{"formula": "surface-bound SiF on the (211) facet of rhodium", "case": "1.07 nm² cell", "xc": "r2SCAN+rVV10//rev-vdW-DF2", "remark": "the surface itself rearranges; at best metastable in rev-vdW-DF2; a forced packing, past saturation; the slab's lower magnetic state isn't used", "mean formation energy per adsorbate (13.1 per nm², against HF(g), SiH4(g) and H2(g)) [eV]": -2.88}
{"formula": "C adatom layer on the Si/Ti-terminated TiSi₂(131) slab (Strukturbericht C54, bulk lattice parameters a < b < c)", "case": "1.11 nm² cell", "xc": "rev-vdW-DF2", "remark": "not checked against measurements; the surface itself rearranges; lies above a mixture of thinner and denser layers in rev-vdW-DF2", "mean formation energy per adsorbate (3.6 per nm², against CH4(g) and H2(g)) [eV]": 1.90}
{"formula": "layer of F adatoms on tetragonal MoSi₂(110) with Mo/Si termination", "case": "1.25 nm² cell", "xc": "RPBE//rev-vdW-DF2", "remark": "not checked against measurements; at best metastable in rev-vdW-DF2", "mean formation energy per adsorbate (16.8 per nm², against F2(g)) [eV]": -2.77}
{"formula": "an adlayer of CH3O on Mo(111)", "case": "1.2 nm² cell", "xc": "RPBE//rev-vdW-DF2", "mean formation energy per adsorbate (0.8 per nm², against CH4(g), H2O(g) and H2(g)) [eV]": 0.44, "mean formation energy per adsorbate (3.3 per nm², against CH4(g), H2O(g) and H2(g)) [eV]": 0.40, "mean formation energy per adsorbate (5.8 per nm², against CH4(g), H2O(g) and H2(g)) [eV]": 0.41, "mean formation energy per adsorbate (6.7 per nm², against CH4(g), H2O(g) and H2(g)) [eV]": 0.43, "mean formation energy per adsorbate (8.3 per nm², against CH4(g), H2O(g) and H2(g)) [eV]": 0.55, "mean formation energy per adsorbate (10.0 per nm², against CH4(g), H2O(g) and H2(g)) [eV]": 0.87}
{"formula": "adlayer of NiCp on Al/Ni-terminated NiAl(110)", "case": "1.64 nm² cell", "xc": "rev-vdW-DF2", "remark": "not checked against measurements", "mean formation energy per adsorbate (0.6 per nm², against Ni(s), CH4(g) and H2(g)) [eV]": 4.98, "mean formation energy per adsorbate (1.2 per nm², against Ni(s), CH4(g) and H2(g)) [eV]": 5.00, "mean formation energy per adsorbate (1.8 per nm², against Ni(s), CH4(g) and H2(g)) [eV]": 5.02, "mean formation energy per adsorbate (2.4 per nm², against Ni(s), CH4(g) and H2(g)) [eV]": 5.02, "mean formation energy per adsorbate (3.0 per nm², against Ni(s), CH4(g) and H2(g)) [eV]": 5.15, "mean formation energy per adsorbate (3.7 per nm², against Ni(s), CH4(g) and H2(g)) [eV]": 5.34}
{"formula": "Ni/Si-terminated NiSi(010) surface with an adsorbed CH layer (lattice constants b < a < c)", "case": "1.16 nm² cell", "xc": "optB88-vdW//rev-vdW-DF2", "remark": "not checked against measurements; the surface itself rearranges", "mean formation energy per adsorbate (8.7 per nm², against CH4(g) and H2(g)) [eV]": 1.39, "mean formation energy per adsorbate (10.4 per nm², against CH4(g) and H2(g)) [eV]": 1.53, "mean formation energy per adsorbate (13.9 per nm², against CH4(g) and H2(g)) [eV]": 1.72}
{"formula": "SiCl-covered Si-terminated tetragonal WSi₂(112)", "case": "1.24 nm² cell", "xc": "r2SCAN+rVV10//rev-vdW-DF2", "remark": "not checked against measurements; the surface itself rearranges", "mean formation energy per adsorbate (6.4 per nm², against SiH4(g), HCl(g) and H2(g)) [eV]": -1.23, "mean formation energy per adsorbate (10.5 per nm², against SiH4(g), HCl(g) and H2(g)) [eV]": -0.95}
{"formula": "acac-covered CoSi₂(110) with Co/Si termination", "case": "1.21 nm² cell, acac: acetylacetonate", "xc": "RPBE//rev-vdW-DF2", "remark": "not checked against measurements; the surface itself rearranges; at best metastable in rev-vdW-DF2; a forced packing, past saturation", "mean formation energy per adsorbate (5.8 per nm², against CH4(g), H2O(g) and H2(g)) [eV]": 8.09}
{"formula": "atomic silicon adsorbed as a layer on Al-terminated θ-CuAl₂(001)", "case": "1.46 nm² cell", "xc": "r2SCAN+rVV10//rev-vdW-DF2", "remark": "not checked against measurements", "mean formation energy per adsorbate (0.7 per nm², against SiH4(g) and H2(g)) [eV]": -0.39, "mean formation energy per adsorbate (2.7 per nm², against SiH4(g) and H2(g)) [eV]": -0.32, "mean formation energy per adsorbate (5.5 per nm², against SiH4(g) and H2(g)) [eV]": -0.13, "mean formation energy per adsorbate (8.2 per nm², against SiH4(g) and H2(g)) [eV]": -0.01, "mean formation energy per adsorbate (13.7 per nm², against SiH4(g) and H2(g)) [eV]": 0.10, "mean formation energy per adsorbate (19.2 per nm², against SiH4(g) and H2(g)) [eV]": 0.23}
{"formula": "NH₂/RhAl(110), Al/Rh-terminated surface", "case": "1.01 nm² cell", "xc": "RPBE//rev-vdW-DF2", "remark": "not checked against measurements; the surface itself rearranges; at best metastable in rev-vdW-DF2; a forced packing, past saturation", "mean formation energy per adsorbate (15.8 per nm², against NH3(g) and H2(g)) [eV]": 1.01}
{"formula": "surface-bound SiH on the (111) facet of copper", "case": "0.9 nm² cell", "xc": "r2SCAN+rVV10//rev-vdW-DF2", "mean formation energy per adsorbate (1.1 per nm², against SiH4(g) and H2(g)) [eV]": -0.20, "mean formation energy per adsorbate (4.4 per nm², against SiH4(g) and H2(g)) [eV]": -0.61, "mean formation energy per adsorbate (6.7 per nm², against SiH4(g) and H2(g)) [eV]": -0.61, "mean formation energy per adsorbate (8.9 per nm², against SiH4(g) and H2(g)) [eV]": -0.55, "mean formation energy per adsorbate (11.1 per nm², against SiH4(g) and H2(g)) [eV]": -0.47, "mean formation energy per adsorbate (13.3 per nm², against SiH4(g) and H2(g)) [eV]": -0.33}
{"formula": "adlayer of Cp on N-terminated ε-TaN(10-11)", "case": "1.12 nm² cell", "xc": "r2SCAN+rVV10//rev-vdW-DF2", "remark": "not checked against measurements; a forced packing, past saturation", "mean formation energy per adsorbate (4.5 per nm², against CH4(g) and H2(g)) [eV]": 5.64}
{"formula": "an adlayer of CH3C on Al/Sc-terminated Al3Sc(111)", "case": "1.16 nm² cell", "xc": "RPBE//rev-vdW-DF2", "remark": "not checked against measurements; the surface itself rearranges; lies above a mixture of thinner and denser layers in rev-vdW-DF2", "mean formation energy per adsorbate (7.7 per nm², against CH4(g) and H2(g)) [eV]": 2.90}
{"formula": "CH₃O* adlayer on Si-terminated ZrSi₂(021) (cell axes c < a < b)", "case": "0.92 nm² cell", "xc": "rev-vdW-DF2", "remark": "not checked against measurements; the surface itself rearranges; lies above a mixture of thinner and denser layers in rev-vdW-DF2", "mean formation energy per adsorbate (4.4 per nm², against CH4(g), H2O(g) and H2(g)) [eV]": -0.21}
{"formula": "an adlayer of NH on Ru(0001)", "case": "1.02 nm² cell", "xc": "rev-vdW-DF2", "mean formation energy per adsorbate (1.0 per nm², against NH3(g) and H2(g)) [eV]": -0.81, "mean formation energy per adsorbate (3.9 per nm², against NH3(g) and H2(g)) [eV]": -0.72, "mean formation energy per adsorbate (5.9 per nm², against NH3(g) and H2(g)) [eV]": -0.58, "mean formation energy per adsorbate (7.9 per nm², against NH3(g) and H2(g)) [eV]": -0.53, "mean formation energy per adsorbate (9.8 per nm², against NH3(g) and H2(g)) [eV]": -0.44, "mean formation energy per adsorbate (11.8 per nm², against NH3(g) and H2(g)) [eV]": -0.29}
{"formula": "adlayer of atomic Si on Si-terminated PtSi(011) (axes b < a < c)", "case": "1.58 nm² cell", "xc": "rev-vdW-DF2", "remark": "not checked against measurements; lies above a mixture of thinner and denser layers in rev-vdW-DF2", "mean formation energy per adsorbate (2.5 per nm², against SiH4(g) and H2(g)) [eV]": -0.13, "mean formation energy per adsorbate (5.1 per nm², against SiH4(g) and H2(g)) [eV]": -0.12}